{"compound": "Cs2KZrOH5", "space_group": "I4mm", "method": "G0W0+BSE", "ground-state direct-exciton binding energy [eV]": 2.068, "energy of the first bright exciton [eV]": 3.776, "n_BSE(589 nm)": 1.766}
{"compound": "Mg2IrAl3", "space_group": "P6_3/mmc", "method": "LDA", "density of states within about 0.4 eV of the Fermi energy [states/eV per atom]": 0.392}
{"compound": "ordered SrSe0.25Te0.75", "space_group": "Cmmm", "method": "SevenNet-l3i5 (machine-learned potential)", "remark": "without LO-TO splitting", "highest-frequency Γ mode without LO–TO splitting [cm^-1]": 140}
{"compound": "InAl3PSb3", "space_group": "R3m", "system": "-3% uniaxial strain along [11-20], other dimensions held", "method": "HSE06", "remark": "without LO-TO splitting", "highest-frequency Γ mode without LO–TO splitting [cm^-1]": 436}
{"compound": "Pb4Sb2O", "space_group": "I4/mmm", "method": "MACE-MPA-0 (machine-learned potential)", "lowest zone-centre optic mode frequency (negative when imaginary) [cm^-1]": -117.8}
{"compound": "K3Ta2BiO9", "space_group": "P-3m1", "method": "r²SCAN", "average electron effective mass [mₑ]": 0.45}
{"compound": "V5NbC2N4", "space_group": "Amm2", "system": "lattice fixed to that of Ta5NbC2N4", "method": "GGA-PBEsol", "dimensionless electron–phonon coupling λ_el-ph": 0.476, "electron mean free path at room temperature [nm]": 3.595}
{"compound": "Tl2CdZnF6", "space_group": "P4/mmm", "system": "external pressure of 4 GPa", "method": "GGA-PBEsol", "calculated E_gap [eV]": 3.44}